First-principles data

A neutral aluminum-on-titanium antisite defect (AlTi) in Ti6Al2N (space group P-3m1) (27-atom cell, chemical potentials of the pure elements) was studied in r2SCAN+rVV10, where its defect formation enthalpy ΔHf equals 0.32 eV.

the (100) USbSe surface (space group P4/nmm) (6.1 Å thick film) was studied in r²SCAN, where its electron work function equals 4.21 eV.

Within LDA, a scandium-on-titanium substitution (ScTi) (12-fold site) in Ti5Co2 (space group P-1) (1 of 20 replaced) (remark: doubtful: it includes the strain energy of another functional's geometry) is found to have a substitutional energy of 0.32 eV.

the (111) In3Sn surface (space group Pm-3m) (13.6 Å thick film) was studied in HISS, where its electron work function equals 4.03 eV.

Within LDA (VWN), Ti2NbMo5 (space group I4/mmm) (remark: doubtful: it includes the strain energy of another functional's geometry) is found to have an alloy formation enthalpy from the Im-3m parent compounds Ti3Mo5 and Nb3Mo5 of -4.884 meV/atom.

Within r²SCAN, a cobalt-on-rhodium substitution (CoRh) (site 1 of 3) in Sr2Rh4CuSb3 (space group C222) (1 of 12 replaced) is found to have a density of electronic states g(E) within roughly 0.4 eV on either side of the Fermi level of 0.600 states/eV per atom, a spin polarization near the Fermi level of 3.33 %, a net spin magnetic moment per cell of 1.88 Bohr magnetons and a highest spin magnetic moment among all atomic sites of 1.489 Bohr magnetons.

Within r²SCAN, a sheet of SiBiTe3 is found to have an ionization potential (IP) of 5.54 eV.

Pd7Sn7Pb (space group Pm) was studied in PET-MAD-S 1.6 (machine-learned potential), where its bulk modulus K equals 85 GPa.

Pb2CdSnSe4 (space group R3m) was studied in PET-OMAD-S (machine-learned potential), where its bulk modulus K equals 54 GPa.

Ni3AgCu4 (space group Pmm2) was studied in SevenNet-l3i5 (machine-learned potential), where its GH equals 47.18 GPa, its VRH Young's modulus equals 127.3 GPa, its Voigt-Reuss-Hill Poisson ratio ν_VRH equals 0.349, its longitudinal wave velocity of the polycrystalline aggregate equals 4.700 km s⁻¹, its polycrystalline transverse sound velocity equals 2.262 km s⁻¹ and its θD from the mean sound velocity equals 329.6 K.

An iron-on-nickel substitution (FeNi) in Ir2CoNi (space group I4/mmm) (1 of 8 replaced) was studied in HISS, where its highest spin magnetic moment among all atomic sites equals 3.546 Bohr magnetons.

Within r²SCAN, the (100) Ti2W2CN surface (space group I-4m2) (6.3 Å thick film) is found to have an electron work function of 4.00 eV.